Computed values

We ran DD-r2SCAN on oxygen substituting for carbon next to an interstitial hydrogen atom in 3C-SiC [F-43m, No. 216] (in its lowest form at each charge) (remark: the pair may not be bound; not checked against measurements) and found that its minimum eigenvalue of the elastic dipole tensor P(q = +3), electron chemical potential at the VBM (positive for a defect that expands the host) is -3.2 eV, its second-largest principal value of the elastic dipole tensor P_ij at q = +3 with the Fermi level at the valence band edge (positive sign for expansion) is 3.0 eV and its most positive principal value of the elastic dipole tensor for charge state +3, Fermi level pinned at the VBM (positive for an expansive defect) is 4.7 eV.
We ran r²SCAN on chlorine substituting for oxygen in sapphire (Al2O3) (in its lowest form at each charge) (remark: not checked against measurements) and found that its minimum eigenvalue of the elastic dipole tensor P(q = +1), electron chemical potential at the VBM (positive for a defect that expands the host) is 10.9 eV, its second-largest principal value of the elastic dipole tensor P_ij at q = +1 with the Fermi level at the valence band edge (positive sign for expansion) is 15.9 eV and its most positive principal value of the elastic dipole tensor for charge state +1, Fermi level pinned at the VBM (positive for an expansive defect) is 28.6 eV.